Calculated properties

In2AlSb3 in Cmmm by SevenNet-l3i5 (machine-learned potential) -> energy relative to the I4/mmm order 8.997 meV/atom
Ta2NbW5 in Cmmm by MS2 (remark: doubtful: it includes the strain energy of another functional's geometry) -> energy relative to the I4/mmm order 6.530 meV/atom
NbW5Mo2 in P42/mmc by HSE (remark: doubtful: it includes the strain energy of another functional's geometry) -> energy relative to the I4/mmm order -0.068 meV/atom
Li3UO4 in Pmmm by r²SCAN (remark: doubtful: it includes the strain energy of another functional's geometry) -> energy relative to the I4/mmm order 189.7 meV/atom
Sn2CdS3 in Cmmm, Cmmm order by rVV10 (remark: doubtful: it includes the strain energy of another functional's geometry) -> energy relative to the I4/mmm order 7.201 meV/atom
Ir3CuZn4 in Cmcm by SCAN+rVV10 (remark: doubtful: it includes the strain energy of another functional's geometry) -> energy relative to the I4/mmm order -11.66 meV/atom